With HSE06, we obtain for rhombohedral AlSi$_{6}$As (R3m, no. 160) a calculated smallest direct gap of 0.40 eV.
With r2SCAN, we obtain for orthorhombic lanthanum hafnate (Ama2, no. 40) a calculated smallest direct gap of 4.84 eV.
With PBEsol, we obtain for rhombohedral Lu$_{3}$AlO$_{6}$ (R-3, no. 148) a calculated smallest direct gap of 4.41 eV.
With HSE06, we obtain for rhombohedral scandium iodide (R-3, no. 148) a calculated smallest direct gap of 3.29 eV.
Calculations on cubic Hg$_{3}$CdTe$_{4}$ (P-43m, no. 215) with HSE06 yield a calculated smallest direct gap of 0.33 eV.
Calculations on monoclinic Pb$_{5}$Bi$_{2}$S$_{8}$ (C2/m, no. 12) with HSE06 yield a calculated smallest direct gap of 1.04 eV and a calculated band gap including spin-orbit coupling of 0.42 eV.
With HSE06, we obtain for tetragonal Al$_{2}$BiP (I-42d, no. 122) a calculated smallest direct gap of 1.45 eV and a calculated band gap including spin-orbit coupling of 1.17 eV.
With r²SCAN+U, we obtain for rhombohedral CoSnF$_{6}$ (R-3, no. 148) a calculated smallest direct gap of 3.36 eV.
Calculations on hexagonal Ca$_{4}$Mg$_{3}$H$_{14}$ (P-62m, no. 189) with HSE06 yield a calculated smallest direct gap of 4.29 eV.
Calculations on NaCu2TaSe4 (Ama2) with r²SCANh yield a calculated smallest direct gap of 2.42 eV and a crystal density of 5.11 g/cm³.
Calculations on orthorhombic Al$_{2}$GeO$_{5}$ (Pnnm, no. 58) with HSE06 yield a calculated smallest direct gap of 5.70 eV.
Calculations on monoclinic InAsTe$_{3}$ (P2$_{1}$/m, no. 11) with r²SCANh yield a calculated smallest direct gap of 0.56 eV, a crystal density of 6.12 g/cm³ and a formation energy ΔE$_{cp}$ relative to the most competing phases of 51 meV atom⁻¹.
With r2SCAN, we obtain for monoclinic Ca$_{2}$NiIrO$_{6}$ (P2$_{1}$/c, no. 14) a calculated smallest direct gap of 0.71 eV.
Calculations on Na2GeS3 (P21/c) with HSE06 yield a calculated smallest direct gap of 3.68 eV.
With HSE06, we obtain for orthorhombic potassium pentafluoroantimonate(III) (Cmcm, no. 63) a calculated smallest direct gap of 6.23 eV.
Calculations on 8H-silicon carbide (P6$_{3}$mc, no. 186) with HSE06 yield a calculated smallest direct gap of 3.85 eV. Experimentally, SiC (3C, F-43m) has a smallest direct gap of 6.0 eV (298 K).